IrO2 (space group P42/mnm); rSCAN; density of states within about 0.2 eV of the Fermi level: 0.492 states/eV per atom
beta-MnO2 (space group P42/mnm); GGA-PBEsol (remark: not the ground state; doubtful); density of states within about 0.2 eV of the Fermi level: 0.180 states/eV per atom; spin polarisation near the Fermi level: 35.45 %
Hf2P (space group P-62m), on the lattice of Ti2P; AM05; density of states within about 0.2 eV of the Fermi level: 0.478 states/eV per atom
MgZn3O4 (space group No. 156), +1.2% (0001) biaxial strain; GGA-PBEsol; strain normal to the (0001) plane: -1.299 %
ZrWMo2N4 (space group No. 164), +2.4% (0001) biaxial strain; PET-OMat-S (machine-learned potential); volume: 11.0 Å³/atom
hafnia (HfO2) (space group No. 136), same cell size and shape as NbO2; GGA-PBEsol; mean distance to the nearest neighbour: 2.018 Å; mean distance from the Hf site to its 6 nearest neighbours: 2.035 Å
GeBiSbTe4 (space group No. 119); DFT-LDA; formation energy: 0.01 eV/atom
ScInN2 (space group No. 166), -4.5% uniaxial strain parallel to [0001]; GGA-PBEsol (remark: without LO-TO splitting); highest zone-center phonon frequency: 595 cm-1
Mg2Zn3S5 (space group No. 160); AM05; formation energy: -0.92 eV/atom
lutetium tantalate (LuTaO4) (space group No. 115), at a pressure of 4 GPa; GGA-PBEsol; lattice constant a: 3.510 Å; lattice constant c: 5.177 Å; density: 10.93 g/cm³; mean distance to the nearest neighbour: 2.065 Å; mean distance from the Lu site to its 4 nearest neighbours: 2.119 Å; vs expt.: LuTaO4 (phase not stated) at ambient pressure: density 9.75 g/cm³
alpha-gallium arsenate (space group No. 152), +3% (11-20) biaxial strain; DFT-LDA (remark: doubtful); hole mass (harmonic mean over directions): 3.372 m_e
platinum digermanide (PtGe2) (space group No. 58); GGA-PBE; formation energy: -0.34 eV/atom